| Compound | Case | Theory | Remark | Result |
|---|---|---|---|---|
| free-standing (111) slab of polar orthorhombic (Pca21) Hf$_{0.5}$Zr$_{0.5}$O$_{2}$ with 5 cation layers | polar c axis, layer-by-layer Hf/Zr ordering, NH$_{2}$⁻ and H⁺ adsorbed on the positive and negative faces respectively, each at 1 per 45 Å² | one-shot HSE06 on r²SCAN+rVV10 orbitals and geometries | not checked against measurements; sensitive to the arrangement of H; the k-mesh can miss a band edge | ionisation potential at the positive polar surface 6.80 eV; ionization energy of the negative polar surface 6.59 eV; electron affinity of the positive polar surface 1.62 eV; electron affinity of the negative polar surface 1.40 eV; computed electronic band gap (counting any surface states) 5.18 eV |
| freestanding HfO$_{2}$ membrane with (001) faces and 6 cation layers, derived from the monoclinic P21/c polymorph | clean surface, 1×2 supercell | HSE06 on r²SCAN+rVV10 geometries | this method missed its lab check; the k-mesh can miss a band edge | bulk-referenced ionization potential (average of the two surfaces) 8.81 eV |
| freestanding ZrO$_{2}$ membrane with (010) faces and 6 cation layers, derived from the monoclinic P21/c polymorph | NH-for-O exchange at a coverage of 1 per 27 Å² on each surface | r²SCAN+rVV10 | the same calculation in HSE06 missed its lab check; sensitive to the arrangement of H; the k-mesh can miss a band edge | bulk-referenced ionization potential (average of the two surfaces) 7.00 eV |